Simulation summary

SevenNet-l3i5 (machine-learned potential) run on In₅Ga₂P₆As (R3m) finished: modulus of rigidity (Hill average) = 35.26 GPa, Hill-averaged Young's modulus = 88.48 GPa, second-order elastic constant C11 = 111.2 GPa, second-order elastic constant C12 = 37.76 GPa, second-order elastic constant C13 = 32.75 GPa, second-order elastic constant C33 = 111.8 GPa
DD-PBE0 run on ordered InOCl₀.₅Br₀.₅ (Pmm2) finished: calculated band-gap energy = 4.3 eV
GGA-PBEsol run on Ni3Co2 (C2/c) finished: net magnetic moment μ = 1.1 μB per atom
PET-OMat-S (machine-learned potential) run on W3MoCu2Co10 (P4/mmm) finished: lowest optical-branch frequency at the BZ center (negative for an imaginary mode) = 66.62 cm-1